Simulation summary

Formula  Space group  Case  Functional  Remark  Result
β-gallium(III) oxide  C2/m  substitutional fluorine on the oxygen site neighboring a vacancy on the gallium sublattice, charge +1, spin 3/2, on the Ga site with 4 O at a mean 1.84 Å and the O site with 3 Ga at a mean 1.91 Å, about Cs symmetry, nucleus: O with 3 Ga at 1.85 to 1.96 Å, 2.53 Å from the atom with the most spin, mean of 2 alike  PBEsol on HSE06 geometries  the ground state is unsure  ¹⁷O A<sub>iso</sub> -6.68 MHz; anisotropic ¹⁷O hyperfine coupling constant b (A∥ = a + 2b) -8.85 MHz; ¹⁷O quadrupole coupling constant 2.98 MHz; Voronoi atomic spin population ρ 0.162 electrons
alpha-aluminum oxide  R-3c  carbon in an interstitial position, charge +1, spin 1/2, about C1 symmetry, nucleus: O with 4 Al at 1.86 to 2.00 Å, 2.4 Å from the atom with the most spin  PBEsol on HSE06 geometries  this charge is never the stable one  ¹⁷O A<sub>iso</sub> -30.0 MHz; anisotropic ¹⁷O hyperfine coupling constant b (A∥ = a + 2b) -8.35 MHz; ¹⁷O quadrupole coupling constant 2.56 MHz; Voronoi atomic spin population ρ 0.055 electrons
monoclinic HfO2  P21/c  N on O's site next to N on O's site, charge +2, spin 1, on the O site with 3 Hf at a mean 2.08 Å and the O site with 3 Hf at a mean 2.08 Å, about C1 symmetry, nucleus: O with 4 Hf at 2.12 to 2.33 Å, 2.85 Å from the atom with the most spin  DD-PBE0 on HSE06 geometries  -  ¹⁷O A<sub>iso</sub> -1.80 MHz; anisotropic ¹⁷O hyperfine coupling constant b (A∥ = a + 2b) -1.15 MHz; ¹⁷O quadrupole coupling constant -0.45 MHz; Voronoi atomic spin population ρ 0.017 electrons
HZO  Pc  substitutional magnesium on the hafnium site, polar orthorhombic phase, Hf and Zr in alternate (001) planes, charge -1, spin 1/2, about C1 symmetry, nucleus: O with 1 Mg at 2.11 Å, 1 Hf at 2.26 Å and 1 Zr at 2.28 Å, with the most spin  PBEsol on HSE06 geometries  -  ¹⁷O A<sub>iso</sub> -24.3 MHz; anisotropic ¹⁷O hyperfine coupling constant b (A∥ = a + 2b) -91.2 MHz; ¹⁷O quadrupole coupling constant -9.76 MHz; Voronoi atomic spin population ρ 0.621 electrons
sinoite (disilicon dinitride oxide)  -  vacancy on the silicon sublattice, charge -1, spin 1/2, about C1 symmetry, nucleus: O with 2 Si at 1.63 Å, 2.59 Å from the atom with the most spin  r2SCAN on HSE06 geometries  this charge is never the stable one; in a test radical the isotropic part was over 25% off the all-electron value  ¹⁷O A<sub>iso</sub> -11.2 MHz; anisotropic ¹⁷O hyperfine coupling constant b (A∥ = a + 2b) -9.42 MHz
bixbyite indium(III) oxide  -  substitutional magnesium on the indium site neighboring a vacancy on the indium sublattice, charge 0, spin 1, on the In site with 6 O at a mean 2.18 Å and the In site with 6 O at a mean 2.19 Å, about C1 symmetry, nucleus: O with 3 In at 2.07 to 2.15 Å, 2.82 Å from the atom with the most spin  DD-PBE0 on HSE06 geometries  -  ¹⁷O A<sub>iso</sub> -2.89 MHz; anisotropic ¹⁷O hyperfine coupling constant b (A∥ = a + 2b) -2.77 MHz; ¹⁷O quadrupole coupling constant 5.84 MHz; Voronoi atomic spin population ρ 0.029 electrons
tetragonal STO  -  substitutional magnesium on the titanium site, charge -1, spin 1/2, about C1 symmetry, nucleus: O with 1 Ti at 1.95 Å, 1 Mg at 2.10 Å and 2 Sr at 2.57 to 2.61 Å, with the most spin  HSE06  this charge is never the stable one; some of the distortion may be the host's own  ¹⁷O A<sub>iso</sub> -40.6 MHz; anisotropic ¹⁷O hyperfine coupling constant b (A∥ = a + 2b) -81.3 MHz; ¹⁷O quadrupole coupling constant -9.50 MHz; asymmetry of the EFG tensor 0.15; Voronoi atomic spin population ρ 0.524 electrons; s-orbital spin population in the atom's PAW sphere 0.009 electrons
cubic yttria  -  substitutional fluorine on the oxygen site, charge 0, spin 1/2, about C1 symmetry, nucleus: O with 4 Y at 2.21 to 2.29 Å, 2.21 Å from the atom with the most spin  PBEsol on HSE06 geometries  this charge is never the stable one  ¹⁷O A<sub>iso</sub> -11.2 MHz; anisotropic ¹⁷O hyperfine coupling constant b (A∥ = a + 2b) -3.05 MHz; ¹⁷O quadrupole coupling constant 0.77 MHz; Voronoi atomic spin population ρ 0.054 electrons
zinc oxide  -  substitutional nitrogen on the oxygen site, charge +1, spin 1, about C1 symmetry, nucleus: O with 4 Zn at 1.92 to 2.00 Å, 3.18 Å from the atom with the most spin  DD-PBE0 on HSE06 geometries  this charge is never the stable one  ¹⁷O A<sub>iso</sub> -3.21 MHz; anisotropic ¹⁷O hyperfine coupling constant b (A∥ = a + 2b) -4.49 MHz; ¹⁷O quadrupole coupling constant -0.97 MHz; Voronoi atomic spin population ρ 0.048 electrons
InGaZnO4  P2/m  interstitial F, Ga and Zn ordered in rows, charge 0, spin 1/2, about Cs symmetry, nucleus: O with 1 Ga at 1.90 Å and 2 Zn at 1.99 Å, 2.22 Å from the atom with the most spin  PBEsol on HSE06 geometries  -  ¹⁷O A<sub>iso</sub> -42.6 MHz; anisotropic ¹⁷O hyperfine coupling constant b (A∥ = a + 2b) -61.9 MHz; ¹⁷O quadrupole coupling constant -4.58 MHz; Voronoi atomic spin population ρ 0.386 electrons
alpha-quartz SiO2  P3221  Y on Si's site, charge +1, spin 1, about C1 symmetry, nucleus: O with 2 Si at 1.61 Å, 2.6 Å from the atom with the most spin  PBEsol on HSE06 geometries  a lower, rearranged state exists  ¹⁷O A<sub>iso</sub> -7.28 MHz; anisotropic ¹⁷O hyperfine coupling constant b (A∥ = a + 2b) -3.46 MHz; ¹⁷O quadrupole coupling constant -4.95 MHz; Voronoi atomic spin population ρ 0.043 electrons
anatase titanium dioxide  I4<sub>1</sub>/amd  substitutional iron on the titanium site, charge +2, spin 2, about Cs symmetry, nucleus: O with 3 Ti at 1.91 to 2.00 Å, 4.28 Å from the atom with the most spin, mean of 2 alike  r2SCAN on HSE06 geometries  a lower, rearranged state exists; in a test radical the isotropic part was over 25% off the all-electron value  ¹⁷O A<sub>iso</sub> -2.08 MHz; anisotropic ¹⁷O hyperfine coupling constant b (A∥ = a + 2b) -1.62 MHz
hafnon (hafnium silicate)  -  vacancy on the hafnium sublattice, charge -3, spin 1/2, about Cs symmetry, nucleus: O with 1 Si at 1.61 Å and 2 Hf at 2.13 to 2.30 Å, 2.74 Å from the atom with the most spin, mean of 2 alike  PBEsol on HSE06 geometries  this charge is never the stable one  ¹⁷O A<sub>iso</sub> 0.08 MHz; anisotropic ¹⁷O hyperfine coupling constant b (A∥ = a + 2b) -5.04 MHz; Voronoi atomic spin population ρ 0.029 electrons
rutile SnO2  P42/mnm  C on O's site, charge -1, spin 1/2, about C2v symmetry, nucleus: O with 3 Sn at 2.07 Å, 3.42 Å from the atom with the most spin, mean of 2 alike  DD-PBE0 on HSE06 geometries  -  ¹⁷O A<sub>iso</sub> -1.91 MHz; anisotropic ¹⁷O hyperfine coupling constant b (A∥ = a + 2b) -1.22 MHz; ¹⁷O quadrupole coupling constant 6.55 MHz; Voronoi atomic spin population ρ 0.009 electrons